First-principles data

gaseous MnCp(CO)2(N2), name: dicarbonyl(cyclopentadienyl)(dinitrogen)manganese by B2GP-PLYP-D3(BJ)//ωB97X-D3(BJ) (remark: not checked against measurements; the double hybrid and the other functionals disagree; spin-contaminated) => electron affinity (adiabatic, anion in loosely held pieces) -0.83 eV